Calculated properties

Formula	Symmetry	System	Theory	Computed band gap [eV]
BaIn2SnO6	R3	-	HSE06	2.66
monoclinic MgHgZn3S3Te2	Cm, no. 8	-	vdW-DF-cx	0.45
cubic K2TiRuC6	Fm-3m, no. 225	-	PBEsol	0.00
rhombohedral InAl4P2As3	R3m, no. 160	-	HISS	1.64
orthorhombic MoPAs	Cmc2_1, no. 36	-0.75% biaxial strain in the (001) plane	LDA	0.00
SrO4Br2	Ccce	-	rMGGAC	2.62
Ga2AlNSb2	I-4m2	-	HSE06	0.00
rhombohedral AlB4P3As2	R3m, no. 160	-	LDA	0.00
triclinic BeAl2TeSe3	P1, no. 1	-	TASK	3.17
tetragonal ScGaAlN3	I4mm, no. 107	+4.5% biaxial strain in the (110) plane	PBE0	2.83
cubic Ti3PbB	Pm-3m, no. 221	-	PBEsol+DMFT	0.00
rhombohedral SrIn2SnO6	R3, no. 146	-	r2SCAN+D3(BJ)	2.06
orthorhombic GaAl2P3	Imm2, no. 44	-	HSE06	2.30
monoclinic ordered PbSi0.5Ge1.5	Cm, no. 8	on the lattice of Sn2SiGe3	HSE06	0.00
tetragonal Ti4Pt4In2BiSb	I-4, no. 82	-	r2SCAN+SOC	0.80
trigonal KCaBiI6	P312, no. 149	-	WC	2.64